First-principles data

Q: What does HSE06 give for samarium bismuth titanium oxide (Sm₂Bi₂Ti₃O₁₂) (space group I4/mmm)?
A: The volume is 12.3 Å³/atom.

Task: estimate the r2SCAN result for an α-yttrium disilicate(011̄) slab.
Answer: γ_surf 1.19 J m-2